1. bare Si(001)-(2×1) surface, biaxial strain −1.5%, reaction Ge2H6(g) → GeH3* + GeH3* (dissociative adsorption; the two halves go to facing atoms of two dimer rows) at whichever two nearby dimer atoms give the lowest path (bare Si and bare Si), 2.29 nm² cell: r2SCAN+rVV10 (remark: a state with two lone dangling bonds may have a lower, spin-polarized form) zero-point energy correction to the reaction energy from the separated reactants to the product 0.05 eV
2. wurtzite GaN (P63mc), Ga on N's site, charge +3, spin 1/2, about Cs symmetry, nucleus: Ga with 3 N at 1.85 to 1.99 Å and 1 Ga at 2.39 Å, 2.39 Å from the atom with the most spin, mean of 2 alike: HSE (remark: this charge is never the stable one; the isotropic part lacks core polarization) ⁶⁹Ga A-tensor eigenvalue of least magnitude 32.7 MHz, ⁶⁹Ga principal hyperfine coupling constant (second largest in magnitude) 33.6 MHz, ⁶⁹Ga A-tensor eigenvalue of largest magnitude 85.1 MHz
3. the gas-phase dissociation PbO⁺ → Pb⁺ + O: ωB97M-V//ωB97X-D3(BJ) (remark: not checked against measurements; unsure, as CCSD(T) disagrees) dissociation energy at 0 K 1.83 eV
4. fluorinated α-Al2O3(0001) with 10.2×10¹⁴ F/cm², reaction Al* + 3 F* + 3 HCOOH(g) → Al vacancy + Al(HCOO)3(g) + 3 HF(g) at a top Al atom (originally bonded to 3 F and 3 O), in a rebuilt form of the surface, 1.37 nm² cell: ωB97M-V//r2SCAN+rVV10 (remark: r2SCAN+rVV10 missed its lab check on which materials etch; the starting site has a lower form; the surface has many rebuilt forms, and lower ones may exist) energy change of the overall reaction per etched atom 4.39 eV
5. Hf0.5Zr0.5O2:(La,Ta) in the polar Pca2₁ phase, on 6.25% and 6.25% of cation sites respectively, (001) film at -2% biaxial strain, one quasi-random Hf14Zr14La2Ta2O64 cell: r2SCAN+rVV10 (remark: not checked against measurements) average low-frequency dielectric constant at constant strain 23.3, static relative permittivity ε_r along the film normal at constant strain 25.2, mean electronic dielectric constant 4.95, static relative permittivity ε_r along the long axis a at constant strain 20.1, ε_22^S (static) 24.5, static dielectric constant parallel to the polarization axis c at constant strain 25.2
6. gaseous B(iPr)Cl2, name: dichloro(isopropyl)borane: ωB97X-D3(BJ) central atom–ligand distance d(B–C) 1.568 Å, central atom–ligand distance d(B–Cl) 1.754 Å, narrowest C–B–Cl angle 121 degrees, θ_max(C–B–Cl) 122 degrees, Cl–B–Cl valence angle 117 degrees
7. amorphous organosilicate dielectric (SiCOH) with a CH2 bridge fraction of 0.25 (model composition Si32C16O48H32), one Kr atom, at one cell's lowest site, centred 3.05 Å from the nearest atom of the undisturbed glass, closest contact Kr to H 3.11 Å, at rest: r2SCAN+rVV10 (remark: the glass is a bond-switching model) Bader effective charge of krypton 0.00 e, maximum atomic displacement of the glass 0.08 Å, strain energy of the glass network 0.00 eV
8. CH3C surface species on ScSi(010) with Sc and Si in the topmost layer (axis lengths c < a < b): optB88-vdW//rev-vdW-DF2 (remark: the same calculation in rev-vdW-DF2 missed its lab check) formation energy w.r.t. CH4(g) + H2(g) 1.92 eV
9. a-HfO2 surface, F surface density 6.7 nm⁻², reaction Hf* + 4 F* + SiCl4(g) → Hf vacancy + HfF3Cl(g) + SiFCl3(g) at a top Hf atom (originally bonded to 5 F and 1 O), 1.19 nm² cell: HSE06-D3(BJ)//r2SCAN+rVV10 (remark: r2SCAN+rVV10 missed its lab check on which materials etch; one patch of a glass that a learned potential made; the surface is metastable, as it has a lower form) energy change of the overall reaction per etched atom 3.67 eV
10. AlRh (Pm-3m), anti-site disordering, long-range order parameter 0.91, where 1 is ordered and 0 random: r2SCAN on PBEsol geometries approx. Rh share of PDOS(E_F) 97 %, approx. Al share of PDOS(E_F) 3 %
11. β-phase Si3N4(0001) covered by 6.0 OH and 6.0 NH per nm², reaction O-H* + Hf(MeCp)2Me2 → O-Hf(MeCp)2Me* + CH4 (Hf(MeCp)2Me2 = dimethylbis(methylcyclopentadienyl)hafnium), 1.50 nm² cell: r2SCAN+rVV10 (remark: the slab has a lower form) d_TS(H–C) of the bond formed in the reaction 1.34 Å, d_TS(Hf–O) of the bond formed in the reaction 3.33 Å, O–H separation at the saddle point for the bond that breaks 1.28 Å, Hf–C separation at the saddle point for the bond that breaks 2.37 Å, lower bound on ν_imag of the transition state 1021 cm-1, zero-point correction to the TS energy referenced to the separated reactants -0.06 eV
12. amorphous In-Ga-Zn-O (In:Ga:Zn = 3:1:1), O atom (bonded to 3 In; 3.24 Å from the defect) at interstitial H (charge +1; as a hydroxyl; nearest metals Ga at 2.6 Å, In at 2.6 Å, In at 2.6 Å, In at 3.0 Å and Zn at 3.2 Å): HSE06 on r2SCAN geometries (remark: such values missed their lab check; a learned potential made the glass) electric quadrupole coupling constant C_Q of the O-17 nucleus 5.18 MHz
13. EtOH adsorbed on 4H-SiC(0001), with one H on each top Si atom, coverage 1.02 per nm², intact: ωB97M-V//r2SCAN+rVV10 (remark: not checked against measurements) ΔE_ads (negative means binding) -0.25 eV
14. LaF3 (bulk) (P-3c1), etch reaction LaF3(s) + 2 THF(g) → LaF3(THF)2(g): r2SCAN+rVV10 energy change of the overall reaction per etched atom 2.67 eV
15. gas-phase reaction MoO2(acac)2 + NH3 → MoO2(NH2)(acac) + Hacac, acac: acetylacetonato: transition-state theory on CCSD(T)//ωB97M-V (remark: not checked against measurements; the saddle lies below the separated products; the barrier from the reactants' complex may be much higher) log10(k′/s⁻¹), with k′ the pseudo-first-order rate constant at 100 Pa co-reactant and 200 °C -1.5, log10(k′/s⁻¹), with k′ the pseudo-first-order rate constant at 100 Pa co-reactant and 300 °C -0.9, log10(k′/s⁻¹), with k′ the pseudo-first-order rate constant at 100 Pa co-reactant and 400 °C -0.5
16. amorphous In-Ga-Zn oxide (In:Ga:Zn = 2:1:1), In atom (bonded to 5 O at 2.04 to 2.33 Å), defect-free, quenched sample 4: LAK on r2SCAN geometries (remark: such values missed their lab check, which had only other elements; a learned potential made the glass) quadrupole coupling constant C_Q of ¹¹⁵In 200 MHz
17. anatase polymorph of TiO2 doped substitutionally with 1 Ba (for Ti) and interstitially with 2 H per 8 formula units, lowest arrangement found, stress-free, space group P1, the ideal anatase cell's axes a ≤ b, single domain at 0 K and fixed strain: GGA-PBEsol (remark: the same calculation in r2SCAN+rVV10 missed its lab check; its symmetry isn't settled) large-signal permittivity along a over ±1 MV/cm 50.0, a-axis polarisation induced by a field of 1 MV/cm in the less polarisable sense 4.16 μC/cm², energy-storage density W at E = 1 MV/cm (E ∥ a, stiffer sense) 2.05 J/cm³, induced polarization P_ind (1 MV/cm, E ∥ a, softer sense) 4.52 μC/cm², ESD at 1 MV/cm along a (softer bias polarity) 2.22 J/cm³
18. clean (0001) facet of Ru, reaction [S]* + HfCl4 → Cl* + [S]HfCl3* at a full inhibitor layer of benzenethiol (bound by PhSH → C6H5* + S* + ½ H2; 1.9 per nm²), 1.57 nm² cell, gas at 10 Pa: transition-state theory on r2SCAN+rVV10 (remark: not checked against measurements; an unconfirmed saddle; the product can fall back, so it assumes a further step that takes 1 s; the separated products may be too high; with estimated vibrations) lg(r_net / s⁻¹) per site, competing pathways excluded, T = 150 °C -11.2, lg(r_net / s⁻¹) per site, competing pathways excluded, T = 250 °C -11.6, lg(r_net / s⁻¹) per site, competing pathways excluded, T = 350 °C -11.8
19. a-SiOₓ (x = 1.5, Si44O66 model), one H2 molecule, at one cell's lowest site, centred 3.02 Å from the nearest atom of the undisturbed glass, closest contact H to O 2.67 Å: r2SCAN on r2SCAN+rVV10 geometries (remark: not checked against measurements; the glass is a bond-switching model) gas insertion energy E_ins (w.r.t. the free gas, negative for binding) -0.06 eV
20. SiO2 on the (001) surface of Si0.5Ge0.5 constrained in plane to the silicon lattice, O atom (bonded to 2 Si at 1.60 Å with an angle of 164°; 5.5 Å from the defect's centre; 3.6 Å into the amorphous SiO2 from the interface) at interstitial H (charge +1; 4.8 Å into the amorphous SiO2 from the interface) in a stack: HSE (remark: one small model of the interface; the alloy is an ordered stand-in) q_O (IAO, ground state) -0.92 e
21. *AlHI2 → *AlHI + *I on the Al/Sc-terminated Al3Sc(111) facet: RPBE//rev-vdW-DF2 (remark: this method puts whole depositions too far uphill) ΔE_rxn (species adsorbed separately) -0.33 eV
22. C vacancy in a stack of monoclinic HfO2(001) between TaC(001) electrodes, in the electrode's outer plane at interface 1, at a site bonded to 1 Hf + 5 Ta, 7.5×10¹³ per cm²: r²SCAN (remark: one site in one model) shortest distance d(Hf–Ta) across the vacancy site 3.07 Å
23. a-SiO2 with CH3 bonded to surface Si at 4.1 groups/nm², Cl atom (in BCl2; bonded to B; one of 2 alike) of reacted BCl3 (split into CH3BCl2 (with CH3 from the slab, with no bond to the surface) and Cl (on Si)), coverage 0.69 per nm²: r2SCAN ΔSCF on r2SCAN+rVV10 geometries (remark: its lab check passed, but had no case like this; one small patch, and a learned potential made the glass; other products may be lower) Cl 2p3/2 XPS binding energy referred to the vacuum level of the surface before adsorption and calibrated to a single measured peak 205.38 eV
24. gas-phase reaction Hf(vinyl)(OMe)3 → HfH(OMe)3 + C2H2: CCSD(T)//PBE0-D3(BJ) (remark: not checked against measurements) ΔH^‡(298 K), single step 203.9 kJ/mol